Computed values

PET-OMAD-S (machine-learned potential) run on TaScO₄ (I4₁md) finished: bulk modulus = 200 GPa
MACE-MPA-0 (machine-learned potential) run on PbGaAlO4 (P4/nbm) finished: bulk modulus = 64 GPa
DFT-PBEsol run on InLiP (P-3m1) finished: bulk modulus = 51 GPa
PET-OMat-S (machine-learned potential) run on GaPdPt₂ (P4/mmm) finished: bulk modulus = 182 GPa
GFN1-xTB (tight binding) run on In4Al2NP5 (Pm) finished: bulk modulus = 69 GPa
DFT-PBEsol run on Pb₂Ag₂ScCa (P-3m1) finished: bulk modulus = 54 GPa
DFT-PBEsol run on ordered Sn₀.₂₅Si₀.₇₅S₂ (P-4) finished: bulk modulus = 23 GPa
DFT-r2SCAN run on SnZrO₄ (P2₁/c) finished: bulk modulus = 210 GPa
DFT-PBEsol run on SnCdPAs (Cc) finished: bulk modulus = 59 GPa
DFT-PBEsol run on RuCoCaGe₂ (I-4m2) finished: bulk modulus = 112 GPa
DFT-PBEsol run on WNbGe (P-62m) finished: bulk modulus = 234 GPa
MACE-MPA-0 (machine-learned potential) run on Zn₂Pb₃SeSTe₃ (Cm) finished: bulk modulus = 17 GPa
DFT-PBEsol run on InHfN₂ (P4/mmm) finished: bulk modulus = 206 GPa
PET-OMat-S (machine-learned potential) run on MgIn2P2 (R-3m) finished: bulk modulus = 54 GPa
SevenNet-0 (machine-learned potential) run on Mn₃ZnTe₄ (R3m) (remark: not the ground state) finished: bulk modulus = 39 GPa
PET-OMat-S (machine-learned potential) run on Ir₄ScSr (F-43m) finished: bulk modulus = 176 GPa